Simulation summary

HSE06 ΔSCF on r2SCAN+rVV10 geometries predicts that a C atom (bonded to 2 H, N and C; one of 4 alike) of intact adsorbed SiH2(NEt2)2 on a-Al2O3 functionalized with OH at 7.2 groups/nm² (adsorbed at an areal density of 0.45/nm²) (remark: its lab check passed, but had no case like this; one small patch, and a learned potential made the glass; the surface is metastable, as it has a lower form) has a core-level C 1s binding energy (from the vacuum level of the adsorbate-free surface, calibrated to one measured line) of 291.11 eV.

HSE06 ΔSCF on r2SCAN+rVV10 geometries predicts that a C atom (bonded to 3 H and C) of intact adsorbed HexSH on hydroxylated monoclinic ZrO2(-111), with 4.5 bridging OH per nm² (coverage 0.75 per nm²) (remark: its lab check passed, but had no case like this; at best metastable, as a reacted form is lower) has a core-level C 1s binding energy (from the vacuum level of the adsorbate-free surface, calibrated to one measured line) of 289.54 eV.

PBEsol ΔSCF on r2SCAN+rVV10 geometries predicts that a C atom (in C10H10Ni; bonded to H, 2 C and Ni; one of 8 alike) of reacted NiCp2 (turned into C11H13Ni (with CH3 from the slab, on Si)) on α-cristobalite SiO2(101) surface with 2.4 OSi(CH3)3 and 2.4 OH groups per nm² (adsorbed at an areal density of 0.61/nm²) (remark: its lab check passed, but had no case like this; one of several forms of this termination; other products may be lower) has a core-level C 1s binding energy (from the vacuum level of the adsorbate-free surface, calibrated to one measured line) of 288.96 eV.

r2SCAN ΔSCF on r2SCAN+rVV10 geometries predicts that a C atom (bonded to 3 H and C; C-C 1.48 Å) of intact adsorbed acetylacetone (enol) on hydroxylated monoclinic HfO2(-111), with 2.3 terminal OH, 2.3 bridging OH and 2.3 H2O per nm² (coverage 0.76 per nm²) (remark: its lab check passed, but had no case like this; at best metastable, as a reacted form is lower) has a core-level C 1s binding energy (from the vacuum level of the adsorbate-free surface, calibrated to one measured line) of 291.46 eV.